When CaMgZn₂Al₂ (P3̄m1) (on the lattice of BaMgZn2Al2) is calculated with r2SCAN meta-GGA, the density of states within about 0.2 eV of the Fermi level is 0.387 states/eV per atom, the Drude plasma energy (mean over directions) is 5.420 eV, the Drude plasma energy (in the basal plane) is 5.502 eV, the Drude plasma energy (along c) is 5.255 eV, the resistivity times mean free path, ρλ (mean over directions) is 14.38 10⁻¹⁶ Ω m² and the resistivity times mean free path, ρλ (in the basal plane) is 13.86 10⁻¹⁶ Ω m². When BaSrAuGe (R3m) is calculated with HISS, the volume is 38.6 Å³ per atom. We ran vdW-DF-C09 on GaSb (R3̄m) and found that its volume is 29.6 Å³ per atom. When Pt2ZrS4Te2 (P3m1) (on the lattice of Hf2ZrS4Te2) is calculated with r2SCAN+rVV10 (remark: without LO-TO splitting), the top optical phonon is 321 cm⁻¹. When CdZn2Se3 (P3m1) (at 1.5 GPa) is calculated with SCAN+rVV10, the calculated smallest direct gap is 1.273 eV. We ran sX-LDA on AgZnGaS₃ (Cm) and found that its calculated band gap is 1.60 eV. We ran HSE06 hybrid DFT on In3B2AsSb4 (R3m) and found that its volume is 26.5 Å³ per atom. We ran HSE06 hybrid DFT on RuAl (P4mm) (on the lattice of AgAl) (remark: doubtful: a control may not isolate what it is meant to, or may not be quite as described) and found that its density of states within about 0.2 eV of the Fermi level is 0.530 states/eV per atom. We ran MS-PBEl on AuSnSb (Pmn2₁) (remark: doubtful: it includes the strain energy of another functional's geometry) and found that its energy of formation is -0.20 eV per atom. When Ca₂Pd₂Ag (Immm) is calculated with r2SCAN meta-GGA, the density of states within about 0.2 eV of the Fermi level is 0.303 states/eV per atom, the Drude plasma energy (mean over directions) is 4.785 eV and the resistivity times mean free path, ρλ (mean over directions) is 17.38 10⁻¹⁶ Ω m². When Cu₂Ga₂Sn (P3̄m1) is calculated with GGA-PBEsol, the resistivity times mean free path, ρλ (along c) is 7.419 10⁻¹⁶ Ω m². When Cu₂Al₂S₃O (Pm) is calculated with DSH, the calculated band gap is 2.29 eV. When MoTaC₂ (P3m1) is calculated with r2SCAN meta-GGA, the energy of formation is -0.11 eV per atom. We ran GGA-PBEsol on KAgTl2O2 (Cm) (on the lattice of KNaTl2O2) and found that its calculated smallest direct gap is 1.062 eV. We ran vdW-DF-C09 on TiAu2 (P4/nmm) and found that its energy of formation is -0.31 eV per atom. When Rb4AuCl3 (Cmmm) (on the lattice of Rb4AuBr3) is calculated with GGA-PBEsol, the lowest optical phonon at the zone centre (negative if imaginary) is 32.67 cm⁻¹, the mean electronic relative permittivity is 2.578 and the long-wavelength refractive index (mean over directions) is 1.605. We ran vdW-DF3-opt1 on Ti₂HfGa₅ (I4mm) (remark: doubtful: it includes the strain energy of another functional's geometry) and found that its energy of formation is -0.37 eV per atom. When LiCa4Al3N6 (Im-3m) is calculated with HSE06 hybrid DFT (remark: without LO-TO splitting), the top optical phonon is 1145 cm⁻¹. When HfCuAg₃Zn (R3m) is calculated with DFT-LDA (remark: doubtful: it includes the strain energy of another functional's geometry), the energy of formation is 0.11 eV per atom. We ran r2SCAN meta-GGA on CuGaC₄N₄ (P4̄3m) and found that its static permittivity is 3.3. We ran r2SCAN meta-GGA on LiO (P4₂/mnm) (at 6 GPa) and found that its static permittivity is 6.7. When MgCd2Nd (Fm-3m) is calculated with r2SCAN-L, the density of states within about 0.4 eV of the Fermi level is 1.422 states/eV per atom, the spin polarisation near the Fermi level is 65.82 % and the largest spin moment on one atom is 3.206 μB. When LiScTe₂ (P3m1) is calculated with TM, the hole mass (harmonic mean over directions) is 0.297 m_e. We ran GGA-PBEsol on Ba₃Sr₃P₃ICl₂ (Cm) (-3.6% biaxial strain in the (001) plane) and found that its energy relative to the unstrained cell is 16.78 meV/atom and its mean in-plane stress, positive in tension is -2.319 GPa. We ran PBEsol0 on LiFeF₆ (R3̄) (+5.4% shear strain between [0001] and [11-20]) (remark: without LO-TO splitting) and found that its top optical phonon is 705 cm⁻¹. When BaPd₂Ag₄ (I4/mmm) is calculated with GGA-PBEsol (remark: without LO-TO splitting), the top optical phonon is 190 cm⁻¹. When Au₂Ga₂S₃Se (R3m) is calculated with rVV10, the density of states within about 0.2 eV of the Fermi level is 0.345 states/eV per atom. When Sr₂RhAg (P4/mmm) is calculated with HISS, the elastic constant C33 is 57.34 GPa, the elastic constant C44 is 19.82 GPa, the Poisson's ratio (Hill average) is 0.313, the longitudinal speed of sound in a polycrystal is 3.197 km/s, the transverse speed of sound in a polycrystal is 1.669 km/s and the elastic Debye temperature is 185.8 K. When Ta2W3Nb2 (R-3m) is calculated with BEEF-vdW, the volume is 17.2 Å³ per atom. We ran SOGGA on cubic perovskite AgTaO₃ and found that its lowest optical phonon at the zone centre (negative if imaginary) is 41.50 cm⁻¹, its mean electronic relative permittivity is 6.783, its long-wavelength refractive index (mean over directions) is 2.604 and its birefringence (extraordinary less ordinary index) is 0.000. When InGaS₃ (Cmc2₁) (-3% uniaxial strain along [100], other dimensions held) is calculated with rVV10 (remark: without LO-TO splitting), the top optical phonon is 367 cm⁻¹. We ran HSE06 hybrid DFT on Mg₂Zn₃S₄Te (R3m) (+0.75% biaxial strain in the (0001) plane) and found that its calculated smallest direct gap is 1.195 eV, its energy relative to the unstrained cell is 0.922 meV/atom and its mean in-plane stress, positive in tension is 0.853 GPa.